First-principles data

Nb1 Te3 (Cmcm) by r²SCAN+D3(BJ) -> density of states N(E) averaged over approximately E<sub>F</sub> ± 0.2 eV 0.410 states/eV per atom
Al2 Ge2 Sr3 (Immm) by HISS -> density of states N(E) averaged over approximately E<sub>F</sub> ± 0.2 eV 0.217 states/eV per atom
Cu1 Mg5 (P-62m), (10-10) slab, 9.2 Å film by DFT-r2SCAN -> density of states N(E) averaged over approximately E<sub>F</sub> ± 0.2 eV 0.377 states/eV per atom
Fe5 Si1 (P-3m1), (10-10) slab, 6.8 Å film by DFT-PBEsol -> density of states N(E) averaged over approximately E<sub>F</sub> ± 0.2 eV 0.917 states/eV per atom, spin polarisation of the electronic states near the Fermi level -22.87 %, highest spin moment of any atom 2.574 μ_B
Ca1 Ge1 Ir2 Si1 (P4/nmm), (100) slab, 4.1 Å film by DFT (LDA) -> density of states N(E) averaged over approximately E<sub>F</sub> ± 0.2 eV 0.526 states/eV per atom
Al1 Ta1 (P6<sub>3</sub>/mmc) by TM -> density of states N(E) averaged over approximately E<sub>F</sub> ± 0.2 eV 0.461 states/eV per atom, mean magnitude of the group velocity on the Fermi surface 5.975 10⁵ m/s
Co3 Ni2 O8 (C2/m), (100) slab, 4.4 Å film by DFT-PBEsol -> density of states N(E) averaged over approximately E<sub>F</sub> ± 0.2 eV 0.704 states/eV per atom, spin polarisation of the electronic states near the Fermi level 44.85 %, highest spin moment of any atom 0.852 μ_B
Ag1 Pt1 (R-3m) by r²SCAN+SOC -> density of states N(E) averaged over approximately E<sub>F</sub> ± 0.2 eV 0.574 states/eV per atom, mean magnitude of the group velocity on the Fermi surface 5.582 10⁵ m/s